Calculated properties

GW (G0W0 from r2SCAN) gives a neutral O interstitial defect in zinc-blende InP (simulation box of 32 atoms) a calculated widest band gap in the vicinity of the Fermi level of 1.135 eV and a calculated E$_{LUMO}$ − E$_{HOMO}$ of 1.135 eV. Experimentally, undoped InP (cubic (-43m), F-43m) has a band gap of 1.35 eV.
HISS+SOC gives the (010) facet of orthorhombic Cs$_{2}$AgNbS$_{4}$ [No. 70] (t$_{film}$ = 7.0 Å) an ionization potential of 5.51 eV.
r2SCAN predicts that the (110) facet of B2 UAs (t$_{film}$ = 14.6 Å) has a work function Φ of 3.72 eV.
N12-SX gives the (0001) surface of Cs2CeCl6 [P-3m1] (12.0 Å film) a calculated band gap of 4.06 eV.